First-principles data

Within r²SCAN, SrLa4Mg (P4/mmm, tetragonal) is found to have a formation energy of 0.01 eV/atom.